DFT results

Hf<sub>3</sub>S<sub>5</sub>Se [R3] by r2SCAN+D3(BJ) → mean atomic volume 22.9 Å³ per atom
CaAlF<sub>6</sub> [Fm-3m] by HSEsol → mean atomic volume 16.1 Å³ per atom
Ti<sub>6</sub>Cd<sub>2</sub>Cu [Fmmm] by r2SCAN → mean atomic volume 17.2 Å³ per atom
Nb<sub>2</sub>Ru [I4/mcm] by HSE06 → mean atomic volume 17.0 Å³ per atom